Calculated properties

* Ba3InO4F (I4/mcm): PBEsol elastic tensor component C33 143.1 GPa, elastic tensor component C44 33.04 GPa, ν_H 0.306, polycrystalline P-wave velocity 4.340 km/s, v_t (polycrystal) 2.295 km/s, θ_D from elastic constants 293.5 K
* H₄NBr phase III, +1.5% [100] uniaxial strain, lateral dimensions fixed: PBEsol+D3 lowest optical phonon frequency at Γ (imaginary shown as negative) 77.09 cm-1
* fluorite-type PtSn2 (Fm-3m), +1% biaxial strain in the (111) plane: PBEsol calculated energy gap 0.00 eV
* La₂Te₃ (#167): PBEsol calculated E_g^dir 1.702 eV; vs expt.: La2Te3 (I-43d): band gap 1.4 eV
* VPdSi₂ (#123): HSE06 DOS within ~0.2 eV of E_F 0.491 states/eV per atom, average v_F 5.084 10⁵ m/s
* TiGa₂Al (#119): SCAN+rVV10 formation energy from the elements -0.49 eV/atom
* Li₂RaPbSe₄ (#121): HISS lowest optical phonon frequency at Γ (imaginary shown as negative) 55.13 cm-1
* W₂SSe₃ (#2): r²SCAN+rVV10 (remark: without LO-TO splitting) highest-frequency Γ mode without LO–TO splitting 419 cm-1
* CrTiSi₃C₅ (#156): PBEsol elastic tensor component C44 48.25 GPa, maximum site-projected spin moment 1.681 Bohr magnetons, ν_H 0.312, polycrystalline P-wave velocity 9.267 km/s, v_t (polycrystal) 4.845 km/s, θ_D from elastic constants 726.2 K
* AlF₃ (#221): r²SCAN+D3(BJ)-ATM average high-frequency dielectric constant 1.854, mean long-wavelength refractive index 1.361, refractive index difference n_e − n_o 0.000; vs expt.: AlF3 (R-3c): refractive index 1.38 (average index)
* TaV₂SiC₄ (#156): r2SCAN (remark: without LO-TO splitting) highest-frequency Γ mode without LO–TO splitting 746 cm-1
* BaCa₃Te₄ (#65): r2SCAN (remark: doubtful) CBM effective mass 0.38 m_e
* γ-CuTi-type TiAg: PBEsol (remark: without LO-TO splitting) highest-frequency Γ mode without LO–TO splitting 307 cm-1
* InAlN₂ (#166), at 12 GPa: PBEsol+D3(BJ) calculated E_g^dir 2.764 eV; vs expt.: Al0.5In0.5N (alloy, wurtzite, P63mc): optical gap 2.56 eV (film, sputtered on sapphire, degenerate n-type 10^20-10^21 cm-3, Burstein-Moss shifted)
* TaS2 (R-3m): LDA lowest optical phonon frequency at Γ (imaginary shown as negative) 229.3 cm-1
* Ba₃La₃AlGa₂Si₃ (#5), constrained to the Ca₃La₃AlGa₂Si₃ lattice: r2SCAN lowest optical phonon frequency at Γ (imaginary shown as negative) 58.36 cm-1
* Mg₂TiSn (#123): PBEsol ρ_0λ averaged over transport directions 15.79 10⁻¹⁶ Ω m², ρλ figure of merit for basal-plane transport 14.43 10⁻¹⁶ Ω m², bulk resistivity × MFP, c direction 19.46 10⁻¹⁶ Ω m², ν_H 0.219, polycrystalline P-wave velocity 5.504 km/s, v_t (polycrystal) 3.303 km/s
* AgAl3As2Te2 (P-4m2): PBEsol (remark: doubtful) static dielectric constant κ 11.6
* TaNbP₂ (#25), (010) plane strained biaxially by -0.75%: r2SCAN lowest optical phonon frequency at Γ (imaginary shown as negative) 83.51 cm-1
* RhPtZnGa (#47): PBEsol DOS within ~0.2 eV of E_F 0.242 states/eV per atom, Hill-averaged shear modulus G_H 75.07 GPa, Hill Young's modulus E_H 200.9 GPa, direction-averaged Drude plasma frequency 4.986 eV, ρ_0λ averaged over transport directions 16.13 10⁻¹⁶ Ω m², ν_H 0.338
* Mn₅Al₃ (#229): HSE06 atomic volume 15.7 A^3/atom
* MgZn₂S₂Te (#44), -1.6% [100] uniaxial strain: PBEsol lowest optical phonon frequency at Γ (imaginary shown as negative) 53.17 cm-1, mean κ_lat (T = 300 K) 8.148 W/mK, direction-averaged lattice contribution to the thermal conductivity at 300 K with every element isotopically pure 8.457 W/mK
* Cs₂Li₄AsSb (#25): r2SCAN formation energy from the elements -0.71 eV/atom
* Mg₃Hg₃Se₅Te (#156): revTPSS (remark: doubtful: it includes the strain energy of another functional's geometry) formation energy from the elements -0.69 eV/atom